{"formula": "Ru", "sg": "P6₃/mmc", "case": "cleavage fracture along a (0001) sheet of B_i defects, B areal density 3.95 nm⁻², i.e. 1 per 4 in-plane primitive cells, uncharged cell, interlayer spacing 2.13 Å at the cut", "xc": "PBEsol on rescaled r2SCAN geometries", "remark": "not checked against measurements", "change in the rigid work of separation per B atom (from the pure crystal's) [eV]": -0.55, "peak traction (in rigid separation, estimated at r2SCAN's peak opening) [GPa]": 41.1, "relative change in the peak traction (from the pure crystal's, estimated at r2SCAN's peak opening) [%]": -2.3}